First-principles data

Compound & System & Functional & Remark & Reverse activation barrier from the separately adsorbed products [eV] & Energy of the transition state less that on the clean surface, both relative to the gas [eV] \\
\hline
conversion of adsorbed HCOOH to adsorbed HCOO plus adsorbed hydrogen on Ru(0001) covered beforehand by 2.9 TMM per nm² & 1.02 nm² cell, tmm: trimethylenemethane & RPBE//rev-vdW-DF2 & the barrier may be too high, as the path starts above the reactants' lowest state & 1.17 & 1.05 \\